Calculated properties

At the r2SCAN with half a core hole level, an O atom (neighbours Zn at 1.95 Å (which has 4 O), Zn at 1.98 Å (4 O), In at 2.13 Å (5 O), Zn at 2.21 Å (4 O); 2.35 Å from the defect) at an O vacancy (charge +2; the missing O was bonded to 2 In and 2 Zn; nearest metals In at 2.2 Å, Zn at 2.5 Å, Zn at 2.5 Å, Zn at 2.9 Å and Zn at 3.2 Å) in non-crystalline In–Ga–Zn oxide with [In]:[Ga]:[Zn] = 5:1:6 (1 eV broadening applied, energy calibrant: measured ZnO peak) (remark: not checked against measurements; a learned potential made the glass; includes a lasting rearrangement of the glass) shows an O K-edge absorption cross section at the 1st of 3 peaks of 1.37 Mb, a σ_abs at O K-edge peak 2 of 3 of 1.18 Mb and an oxygen K-edge X-ray absorption cross section at peak 3 of 3 of 0.51 Mb. According to LAK with a full core hole on r2SCAN geometries, the mean spectrum of 8 random O atoms in amorphous ternary oxide containing indium and zinc in a mole ratio of 2 to 1 (non-defective cell, melt-quench realization 1, spectrum broadened by 1 eV, photon energies calibrated using the experimental ZnO peak) (remark: not checked against measurements; a learned potential made the glass) has a σ_peak of the O K-edge absorption (single peak) of 0.83 Mb. At the r2SCAN with half a core hole level, an O atom (neighbours Ga at 1.84 Å (which has 4 O), Ga at 1.88 Å (4 O), In at 2.09 Å (6 O)) in amorphous InGaZnO4 quenched at 3 K/ps (non-defective cell, melt-quench realization 7, spectrum broadened by 1 eV, photon energies calibrated using the experimental ZnO peak) (remark: not checked against measurements; a learned potential made the glass) shows an O K-edge absorption cross section at the 1st of 3 peaks of 1.14 Mb, a σ_abs at O K-edge peak 2 of 3 of 0.47 Mb and an oxygen K-edge X-ray absorption cross section at peak 3 of 3 of 0.47 Mb. At the r2SCAN with a full core hole level, an O atom (neighbours Ga at 1.85 Å (which has 5 O), Ga at 1.93 Å (5 O), In at 2.18 Å (5 O)) in amorphous ternary oxide containing indium and gallium in a mole ratio of 1 to 2 (non-defective cell, melt-quench realization 1, spectrum broadened by 1 eV, photon energies calibrated using the experimental ZnO peak) (remark: not checked against measurements; a learned potential made the glass) shows an O K-edge absorption cross section at the 1st of 3 peaks of 1.20 Mb, a σ_abs at O K-edge peak 2 of 3 of 0.49 Mb and an oxygen K-edge X-ray absorption cross section at peak 3 of 3 of 0.48 Mb.